GaNi$_{2}$Y$_{2}$ [Immm]; DFT-r2SCAN; dω/dP of the highest-frequency phonon 4.6 cm-1/GPa; −∂ln ν/∂ln V for the topmost phonon mode 2.18; minimum mode Grüneisen parameter γ$_{min}$ (ω ≥ 50 cm-1) 0.6; modulus of volume elasticity 98 GPa
Sr2CdAs2 [Cmc21]; r2SCAN and r2SCAN+rVV10 (remark: signs depend on the cell's orientation); electronic contribution to the Pockels coefficient r$_{33}$ 1.26 pm/V; electronic contribution to the Pockels coefficient r$_{13}$ -0.18 pm/V; electronic contribution to the Pockels coefficient r$_{42}$ 0.17 pm/V; electronic contribution to the Pockels coefficient r$_{23}$ 0.17 pm/V; electronic contribution to the Pockels coefficient r$_{51}$ -0.19 pm/V
delta-Al$_{3}$FeSi$_{2}$ [Pbcn]; DFT-r2SCAN; superconducting Tc (mu* = 0.10) 3.5 K; superconducting Tc (mu* = 0.16) 1.1 K
LaFe$_{3}$B$_{4}$O$_{12}$ [R32]; r2SCAN+U; root-mean-square displacement of La along one axis at 298 K 0.089 Å; root-mean-square displacement of Fe along one axis at 298 K 0.069 Å; root-mean-square displacement of B along one axis at 298 K 0.073 Å; root-mean-square displacement of O along one axis at 298 K 0.090 Å
Cu$_{2}$CaSr$_{3}$O$_{6}$ [Cm]; r2SCAN and HSE06 (remark: signs depend on the cell's orientation); d$_{11}$ -0.8 pC/N; d$_{12}$ -0.3 pC/N; d$_{13}$ 0.6 pC/N; d$_{15}$ -0.8 pC/N; d$_{24}$ 0.5 pC/N; d$_{26}$ 1.8 pC/N
MgCdS2 [P-4m2]; DFT-r2SCAN; mean on-site interatomic force constant (IFC) for Mg 109 N/m; mean on-site interatomic force constant (IFC) for Cd 97 N/m; mean on-site interatomic force constant (IFC) for S 126 N/m
TiSrGeO$_{5}$ [P2$_{1}$/c]; DFT-r2SCAN (remark: without LO-TO splitting); ω$_{max}$(Γ) 880 cm⁻¹
BeGeAsP [I2$_{1}$2$_{1}$2$_{1}$], electrons; HSE06 with spin–orbit coupling; (PF/τ)_max (300 K) 7.6 ×10¹⁰ W/(m K² s); (PF/τ)_max (600 K) 28 ×10¹⁰ W/(m K² s); (PF/τ)_max (900 K) 62 ×10¹⁰ W/(m K² s)
CsPdCl3 [Ibam]; r2SCAN+rVV10; lattice vibrational free energy at 50 K 26 meV/atom; lattice vibrational free energy at 100 K 18 meV/atom; lattice vibrational free energy at 200 K -9 meV/atom; lattice vibrational free energy at 298 K -47 meV/atom; lattice vibrational free energy at 600 K -207 meV/atom; lattice vibrational free energy at 1000 K -478 meV/atom
LaSb3O9 [Cmcm]; DFT-r2SCAN; percent a-axis strain at 1% volumetric strain 0.35; Δb/b (%) per 1% ΔV/V 0.36; Δc/c (%) per 1% ΔV/V 0.29
AgYBaTe$_{2}$S [Cmcm]; r2SCAN+rVV10; E$_{hull}$ 37 meV/atom; cohesive energy (E$_{coh}$) 4.60 eV atom⁻¹; calculated density 5.93 g/cm^3; formation energy per atom including spin-orbit coupling -1.627 eV atom⁻¹
SnO [Pmn2$_{1}$]; DFT-r2SCAN; NLO coefficient d$_{powder}$ 9.09 pm/V; largest nonlinear optical coefficient d with fundamental and second harmonic polarised in the same direction 16.1 pm/V; Miller's delta 0.060 pm/V